Computed values

Q: What does HSE06 with spin–orbit coupling give for the interface of InxGa1−xP (x = 0.0625) with AlxGa1−xP (x = 0.3125), strained to Al0.75Ga0.25P (001)?
A: The conduction-band offset (Al0.3125Ga0.6875P minus In0.0625Ga0.9375P) is -0.186 eV, the valence-band offset (In0.0625Ga0.9375P minus Al0.3125Ga0.6875P) is 0.193 eV, the theoretical energy gap of In0.0625Ga0.9375P is 2.204 eV and the theoretical energy gap of Al0.3125Ga0.6875P is 2.211 eV.

Q: What does r2SCAN+rVV10 give for Pmmn TaNi3(001) on R-3c RhF3(0001) (remark: this method failed a lab check: work of separation)?
A: The separation work is 2.99 J/m2.

Task: estimate the r2SCAN+rVV10 with HSE06 band edges result for a film of trigonal Si3N4(10-10) on orthorhombic ZrGeTe4(010).
Answer: valence-band offset (Si3N4 minus ZrGeTe4) -1.24 eV and conduction-band offset (Si3N4 minus ZrGeTe4) 4.27 eV

Task: estimate the r2SCAN+rVV10 result for tetragonal InGaSb2(100) [zincblende (110)] on top of cubic La2Hf2O7(110).
Answer: separation work 0.46 J/m2, shortest nearest-neighbour distance across the interface 2.16 Å and dipole-induced potential shift at the interface 1.19 eV

Q: What does HSE06 with spin–orbit coupling give for the interface of In0.5Ga0.5As0.1875P0.8125 with InAs1−xPx (x = 0.75), strained to InP (110)?
A: The conduction-band offset (InAs0.25P0.75 minus In0.5Ga0.5As0.1875P0.8125) is -0.009 eV, the valence-band offset (In0.5Ga0.5As0.1875P0.8125 minus InAs0.25P0.75) is 0.033 eV, the theoretical energy gap of In0.5Ga0.5As0.1875P0.8125 is 1.090 eV and the theoretical energy gap of InAs0.25P0.75 is 1.114 eV.

Task: estimate the r2SCAN+rVV10 with HSE06 band edges result for a trigonal NiTe2(0001)/hexagonal WS2(0001) Schottky contact (remark: this method failed a lab check: a barrier's change between two metals on one substrate).
Answer: n-SBH 0.76 eV and p-SBH 0.74 eV

Task: estimate the r2SCAN meta-GGA result for a film of CaSi on Si(100), with C segregation.
Answer: interfacial energy 0.70 J/m2

Q: What does r2SCAN+rVV10 with HSE06 band edges give for R-3m Pt3Te4(0001) on Pnma YF3(101) (remark: this method failed a lab check: a barrier's change between two metals on one substrate)?
A: The n-SBH is 4.45 eV and the p-SBH is 5.87 eV.

Q: What does HSE06 with spin–orbit coupling give for In0.75Al0.25As0.375P0.625/InP on InP(001)?
A: The conduction-band offset (InP minus In0.75Al0.25As0.375P0.625) is -0.153 eV, the valence-band offset (In0.75Al0.25As0.375P0.625 minus InP) is 0.094 eV, the theoretical energy gap of In0.75Al0.25As0.375P0.625 is 1.443 eV and the theoretical energy gap of InP is 1.384 eV.

Task: estimate the r2SCAN+rVV10 result for triclinic HfZrO4(001) on top of bcc W(100) (remark: this method missed its lab check).
Answer: electronic contribution to the film's out-of-plane dielectric constant 4.52

Task: estimate the r2SCAN with HSE06 band edges result for largely disordered PdZr on amorphous HfO2 (remark: a learned potential made the glass; doubtful).
Answer: p-SBH 4.236 eV

Q: What does r2SCAN+rVV10 with dielectric-dependent hybrid r2SCAN band edges give for I-42d CuGaSe2(110) on F-43m AlAs(110)?
A: The valence-band offset (CuGaSe2 minus AlAs) is 0.39 eV.